Calculated properties

According to hybrid DFT (HSE06), BeGaSiN3 (Cc) has a calculated band gap of 5.80 eV.